compound, symmetry, system, theory, result
Ta2W2CN3, Imm2, -1.2% uniaxial strain along [100], DFT-r2SCAN, unit-cell edge length a 2.897 Å; b-axis length 11.46 Å; c-axis lattice parameter 5.072 Å; calculated density 15.45 g/cm3; average nearest-neighbor distance 2.196 Å; minimum first-shell coordination distance d_min of C 2.184 Å
Sc4InAl3N8, "C2/m, monoclinic", -, DFT-PBE, unit-cell edge length a 13.68 Å; b-axis length 3.078 Å; c-axis lattice parameter 10.30 Å; calculated density 4.780 g/cm3; average nearest-neighbor distance 2.129 Å; conventional-cell β 128.6 °
Mo2S3Te, "P3m1, trigonal", +0.5% strain applied along the [11-20] axis, rVV10, unit-cell edge length a 3.307 Å; c-axis lattice parameter 12.85 Å; calculated density 5.654 g/cm3; average nearest-neighbor distance 2.496 Å; minimum first-shell coordination distance d_min of Mo 2.436 Å; maximum first-shell bond length around molybdenum 2.743 Å
V2Se5, "I4/mmm, tetragonal", -, DFT-PBEsol, unit-cell edge length a 6.386 Å; c-axis lattice parameter 11.48 Å; calculated density 3.523 g/cm3; average nearest-neighbor distance 2.303 Å; minimum nearest-neighbour distance for V 2.252 Å
SmYFe6, "R3m, rhombohedral", -, DFT-PBE, unit-cell edge length a 5.127 Å; c-axis lattice parameter 49.10 Å
MgGeTi2O6, "R3, rhombohedral", -, DFT-PBE, unit-cell edge length a 5.196 Å; c-axis lattice parameter 14.46 Å; calculated density 4.253 g/cm3; average nearest-neighbor distance 1.940 Å
InGa3Se3S, "P3m1, trigonal", -, PBE+D3(BJ), unit-cell edge length a 3.787 Å; c-axis lattice parameter 15.97 Å; calculated density 4.962 g/cm3; average nearest-neighbor distance 2.490 Å; minimum first-shell coordination distance d_min of S 2.404 Å; maximum first-shell bond length around sulfur 2.404 Å
HfZr3O8, C222, +1.5% biaxial strain in the (100) plane, DFT (LDA), unit-cell edge length a 5.503 Å; b-axis length 10.71 Å; c-axis lattice parameter 5.697 Å; calculated density 5.740 g/cm3; average nearest-neighbor distance 2.048 Å; minimum first-shell coordination distance d_min of Zr 2.054 Å
Hf2Ti7, "Amm2, orthorhombic", -, DFT (LDA), unit-cell edge length a 2.849 Å; b-axis length 13.59 Å; c-axis lattice parameter 7.894 Å; calculated density 7.518 g/cm3; average nearest-neighbor distance 2.646 Å; minimum first-shell coordination distance d_min of Hf 2.598 Å
LaSnAlTiO6, "F-43m, cubic", -1% strain applied along the [111] axis, DFT-PBE, unit-cell edge length a 7.740 Å; calculated density 6.138 g/cm3
TaNb2VN4, R3m, at 4.5 GPa, DFT-PBE, unit-cell edge length a 3.069 Å; c-axis lattice parameter 29.93 Å; calculated density 9.664 g/cm3; average nearest-neighbor distance 2.150 Å; minimum first-shell coordination distance d_min of V 2.074 Å; maximum first-shell bond length around vanadium 2.138 Å
RhPtPb4, "Cmme, orthorhombic", -1% strain applied along the [100] axis, DFT-PBE, unit-cell edge length a 5.840 Å; b-axis length 9.845 Å; c-axis lattice parameter 9.868 Å; calculated density 13.19 g/cm3; average nearest-neighbor distance 2.945 Å; minimum first-shell coordination distance d_min of Pt 2.920 Å
VSnTe4, "P3m1, trigonal", -, PBE+D3(BJ), unit-cell edge length a 3.939 Å; c-axis lattice parameter 12.27 Å; calculated density 6.848 g/cm3; average nearest-neighbor distance 2.828 Å
YSc2InN4, "R3m, rhombohedral", -, DFT-PBEsol, unit-cell edge length a 3.282 Å; c-axis lattice parameter 31.64 Å; calculated density 5.902 g/cm3; average nearest-neighbor distance 2.287 Å; minimum first-shell coordination distance d_min of In 2.314 Å; maximum first-shell bond length around indium 2.341 Å
Li2BiNbO6, R-3, +1% biaxial strain in the (0001) plane, DFT-PBE, unit-cell edge length a 5.319 Å; c-axis lattice parameter 14.34 Å; calculated density 5.841 g/cm3; average nearest-neighbor distance 2.002 Å; minimum first-shell coordination distance d_min of Bi 2.141 Å; maximum first-shell bond length around bismuth 2.141 Å
HfWO5, "Pmn21, orthorhombic", (010) plane strained biaxially by +1%, DFT-PBEsol, unit-cell edge length a 3.873 Å; b-axis length 3.883 Å; c-axis lattice parameter 13.34 Å; calculated density 7.320 g/cm3; average nearest-neighbor distance 1.898 Å; minimum first-shell coordination distance d_min of Hf 1.963 Å
BaMn8P4, C2/m, -, DFT-PBE, unit-cell edge length a 14.24 Å; b-axis length 3.737 Å; c-axis lattice parameter 10.06 Å; conventional-cell β 134.8 °
InGaSeTe, Cm, -, PBE+D3(BJ), unit-cell edge length a 16.78 Å; b-axis length 4.056 Å; c-axis lattice parameter 6.963 Å; calculated density 5.514 g/cm3; average nearest-neighbor distance 2.619 Å; conventional-cell β 96.33 °
Mo3ReS8, P-6m2, at 0.5 GPa, PBE+D3(BJ), unit-cell edge length a 3.140 Å; c-axis lattice parameter 23.83 Å; calculated density 5.964 g/cm3; average nearest-neighbor distance 2.397 Å; minimum first-shell coordination distance d_min of Re 2.395 Å; maximum first-shell bond length around rhenium 2.395 Å
RuCoAl2, "P4/mmm, tetragonal", -, DFT-r2SCAN, unit-cell edge length a 2.917 Å; c-axis lattice parameter 5.803 Å; calculated density 7.197 g/cm3; average nearest-neighbor distance 2.509 Å; minimum first-shell coordination distance d_min of Ru 2.547 Å; maximum first-shell bond length around ruthenium 2.547 Å
Pt8GeSi7, "Pm, monoclinic", -, DFT-PBE, unit-cell edge length a 6.024 Å; b-axis length 3.636 Å; c-axis lattice parameter 11.37 Å; calculated density 12.20 g/cm3; average nearest-neighbor distance 2.442 Å; conventional-cell β 90.13 °
Ba2YCu3O8, "P4/mmm, tetragonal", (001) plane strained biaxially by -2%, DFT-r2SCAN, unit-cell edge length a 3.803 Å; c-axis lattice parameter 11.60 Å; calculated density 6.754 g/cm3; average nearest-neighbor distance 2.073 Å; minimum first-shell coordination distance d_min of O 1.902 Å; maximum first-shell bond length around oxygen 2.040 Å
Ba2GdRuO6, "C2/m, monoclinic", -, PBE+U, unit-cell edge length a 10.35 Å; b-axis length 5.983 Å; c-axis lattice parameter 6.001 Å; conventional-cell β 125.3 °
ScCdInO4, "R3m, rhombohedral", at a pressure of 12 GPa, DFT-PBE, unit-cell edge length a 3.411 Å; c-axis lattice parameter 27.50 Å; calculated density 6.045 g/cm3; average nearest-neighbor distance 2.078 Å; minimum first-shell coordination distance d_min of Sc 1.970 Å; maximum first-shell bond length around scandium 2.096 Å